GaAlO3 [Pna21] by HSE06 with spin-orbit coupling where it matters, at 300 K → density-of-states mass of the electrons in HSE06 0.33 mₑ
ZnAl2O4 spinel by HSE06 with spin-orbit coupling where it matters, at 300 K → density-of-states mass of the electrons in HSE06 0.37 mₑ